Computed values

Zr3Zn3N [Fd-3m], cadmium-on-zirconium substitution, 1-in-12 replacement
functional: r²SCAN
substitution energy: 2.20 eV

YPtSn (10-10) surface [P-62m], 19.3 Å slab
functional: r²SCAN+SOC
remark: doubtful: it includes the strain energy of another functional's geometry
specific surface energy: 1.38 J/m^2

BaBi3 [Pm-3m]
functional: GGA-PBEsol
remark: doubtful
density of electronic states g(E) within roughly 0.4 eV on either side of the Fermi level: 0.541 states/eV per atom

Ta2V3Ni [R-3m], neutral Ta-on-V antisite, 24-atom cell, from the pure elements
functional: HSE
remark: doubtful: it includes the strain energy of another functional's geometry
defect formation energy: 0.43 eV

Ru3OsTe4Se4 [C2/m]
functional: TPSS
remark: doubtful: it includes the strain energy of another functional's geometry
alloy formation enthalpy from the P2/m parent compounds OsTeSe and RuTeSe: -0.429 meV atom⁻¹

La2Pd4Ga3Si [C222], neutral silicon on the gallium site (4-fold site), pure-element reservoirs, 30-atom supercell
functional: r²SCAN
defect formation energy: -0.07 eV

YCuMoWO8 [P1]
functional: PET-OMat-S (machine-learned potential)
isotropic aggregate VS: 2.817 km/s
θD from elastic constants: 393.8 K

ZnBi2O6 [P-31m], (11-20) surface, 8.2 Å film
functional: GGA-PBEsol
specific surface energy: 0.88 J/m^2